DFT results

- clean Si(001)-2×1, reaction SiH2Cl2(g) → SiHCl2* + H* (dissociative adsorption) at the two atoms of one dimer (bare Si and bare Si), 2.36 nm² cell: transition-state theory on rev-vdW-DF2//r2SCAN+rVV10 (remark: r2SCAN+rVV10 missed its lab check on barriers) log10 of the rate in s⁻¹ per unoccupied site for gas-phase reactant at 1 Torr crossing the barrier at 400 °C 2.0, log10 of the rate in s⁻¹ per unoccupied site for gas-phase reactant at 1 Torr crossing the barrier at 600 °C 1.9, log10 of the rate in s⁻¹ per unoccupied site for gas-phase reactant at 1 Torr crossing the barrier at 800 °C 1.9, log10 of the rate in s⁻¹ per unoccupied site for gas-phase reactant at 1 Torr crossing the barrier at 1000 °C 1.9, log10 of the rate constant in s⁻¹ from the adsorbed state at 400 °C 10.6, log10 of the rate constant in s⁻¹ from the adsorbed state at 600 °C 11.0
- (101) face of low cristobalite (SiO2) bearing 4.9 F atoms per nm², etch step (*O)2SiF2 + CF2(g) → (*O)SiF2-CF2-*O (CF2 inserting into the Si-O back bond; once the site has reacted with 1 HF), simulation box with 1.63 nm² in-plane area: transition-state theory on HSE06-D3(BJ)//r2SCAN+rVV10 with a ωB97M-V cluster correction (remark: r2SCAN+rVV10 missed its lab check on barriers) log10 of the forward rate per vacant site (s⁻¹) from the gas at a reactant partial pressure of 1 Torr and 25 °C -10.2, log10 of the forward rate per vacant site (s⁻¹) from the gas at a reactant partial pressure of 1 Torr and 250 °C -5.5, log10 of the forward rate per vacant site (s⁻¹) from the gas at a reactant partial pressure of 1 Torr and 600 °C -2.9, log10 of the rate constant in s⁻¹ for reaction from the adsorbed state at 25 °C -2.4, log10 of the rate constant in s⁻¹ for reaction from the adsorbed state at 250 °C 3.1
- Si0.5Ge0.5(100)(2×1) with one H per dimer atom, etch step (*Si)SiF3 + HF(g) → *SiH + SiF4(g) (HF breaking the last Si-Si back bond; once the site has reacted with 2 HF), initial bond lengths of one Si at the site: Si–F 1.58, 1.59 and 1.59 Å, Si–Si 2.33 Å, 1.22 nm² surface cell: transition-state theory on rev-vdW-DF2//r2SCAN+rVV10 (remark: r2SCAN+rVV10 missed its lab check on barriers; one random arrangement of the alloy) base-10 logarithm of the forward rate per unoccupied site in s⁻¹, from the gas at 1 Torr, 25 °C -17.2, base-10 logarithm of the forward rate per unoccupied site in s⁻¹, from the gas at 1 Torr, 250 °C -8.7, base-10 logarithm of the forward rate per unoccupied site in s⁻¹, from the gas at 1 Torr, 600 °C -4.1, log10 of the rate constant (s⁻¹) from the adsorbed state at 25 °C -11.4, log10 of the rate constant (s⁻¹) from the adsorbed state at 250 °C -1.5